r2SCAN meta-GGA predicts that zirconium substituting for yttrium paired with the hydrogen interstitial in bixbyite yttrium(III) oxide (charge 0, on the Y site with 6 O at 2.28 Å, atom: Y with 6 O at 2.23 to 2.43 Å and 1 H at 2.28 Å, 2.3 Å from the defect) has a QTAIM atomic charge of Y in the ground state of 2.19 e and an Y Bader charge variation ΔQ with respect to the perfect lattice of -0.01 e.